First-principles data

When Cl at the O position neighboring Mg at the Zr position in monoclinic O2Zr [No. 14] (charge 0, spin 1/2, on the O site with 3 Zr at a mean 2.09 Å, about C1 symmetry, nucleus: Zr with 7 O at 2.09 to 2.21 Å and 1 Cl at 3.26 Å, 2.14 Å from the atom with the most spin) is calculated with PBEsol on HSE06 geometries (remark: this charge is never the stable one; the isotropic part is numerically unsure by about 3 MHz; the isotropic part lacks core polarization), the isotropic ⁹¹Zr hyperfine coupling a is 8.73 MHz.